Simulation summary

Compound	Space group	Case	Functional	Remark	Frequency of the lowest Γ-point optical mode (negative values denote imaginary frequencies) [cm-1]
hexagonal CaGa2P2	No. 194	(0001) plane strained biaxially by +1.6%	CHGNet 0.3.0 (machine-learned potential)	-	28.39
tetragonal AlPd6Au	No. 123	-	EAM (force field)	-	85.37
CdHgTe2	P3m1	at 2 GPa	MACE-MPA-0+D3(BJ) (machine-learned potential)	-	18.00
Cu4Mn4PAs3	Amm2	-	MACE-MPA-0 (machine-learned potential)	not the ground state	54.24
trigonal AlBN2	No. 156	(0001) plane strained biaxially by -2%	PET-OMAD-S (machine-learned potential)	-	147.4
2H-SiGe	-	(0001) plane strained biaxially by -0.8%	GFN1-xTB (tight binding)	-	61.90
rhombohedral Si5Ge3Sn2	No. 160	-	MACE-MPA-0 (machine-learned potential)	-	40.15
cubic Ni4Al3Sn	No. 229	-	PBEsol	-	88.37
tetragonal Sn2CGe	No. 115	under 6 GPa	PET-OMAD-S (machine-learned potential)	-	77.60
trigonal Al2PBi	No. 156	-	PET-OMat-S (machine-learned potential)	-	26.78
monoclinic Si8C7Ge	No. 6	-	PET-OMAD-S (machine-learned potential)	-	115.4
potassium iodide	-	sheet	LDA	-	24.99
tetragonal zirconium oxysulfide	No. 119	-	MACE-MPA-0 (machine-learned potential)	-	-315.2
hexagonal MgS2	No. 194	-	PBE	-	46.97
tetragonal PdAuAg6	No. 123	-	EAM (force field)	-	74.17
rhombohedral Pb3Si3N8	No. 146	-	SevenNet-l3i5 (machine-learned potential)	-	62.30
GaS	-	sheet	PBEsol	-	72.44
cubic zinc oxide	No. 216	(111) plane strained biaxially by -1%	PBEsol+D3(BJ)	-	413.0
cubic RuGe	No. 221	uniaxial strain ∥ [001]: +1.2%	PET-OMat-S (machine-learned potential)	-	152.7
SrNaIn2	Fm-3m	-1.6% uniaxial strain along [110]	PBE	-	54.18
monoclinic HfTaNb2C4	No. 12	-	MACE-MPA-0 (machine-learned potential)	-	107.0
rhombohedral bismuth manganite	No. 146	-	PET-OMat-S (machine-learned potential)	not the ground state	81.63
trigonal ScAlN2	No. 156	in the GaAlN2 lattice	PET-OMAD-S (machine-learned potential)	-	169.2
CuAu-type NiPt	-	-	PBE	-	171.0
cubic SnSi7	No. 215	(001) plane strained biaxially by +1%	GFN1-xTB (tight binding)	-	74.09
rhombohedral KBiTe2	No. 166	-	PBE	-	62.31
trigonal In2AlAs3	No. 156	-	r2SCAN	-	41.88
Fe3Al	Fm-3m	-	PET-OMat-S (machine-learned potential)	-	200.1
W2Co2CS	Pmn21	-	SevenNet-0 (machine-learned potential)	-	-73.90
tetragonal LiScCoH5	No. 129	(001) plane strained biaxially by +1.5%	PBE	doubtful	107.9
trigonal In2ScAlO4	No. 164	-	SevenNet-0 (machine-learned potential)	-	22.15
orthorhombic Pb2Zr2SSe5	No. 38	-	SevenNet-l3i5 (machine-learned potential)	-	-50.22